| compound | symmetry | system | method | remark | γ_surf [J/m^2] |
|---|---|---|---|---|---|
| Ba2TbSbO6 | Fm-3m | (110) surface, 8.9 Å film | MACE-MPA-0 (machine-learned potential) | - | 1.37 |
| NbRu2RhAl2 | P4mm, tetragonal | (110) surface, 6.5 Å thick film | r²SCAN+SOC | doubtful: it includes the strain energy of another functional's geometry | 2.23 |
| Ag5Cu4 | Fmmm | (010) surface, 6.1 Å film | HSE | doubtful: it includes the strain energy of another functional's geometry | 1.01 |
| Ca2Ni | Cmcm | (001) surface, 4.0 Å film | LDA | doubtful: it includes the strain energy of another functional's geometry | 0.78 |